DFT results

According to GGA-PBE, monoclinic Zr2TaTiSi8 (space group Cm, #8) has a mean Ti–neighbor distance (10 nearest neighbors) of 2.702 Å and a mean Ta–neighbor distance (10 nearest neighbors) of 2.712 Å.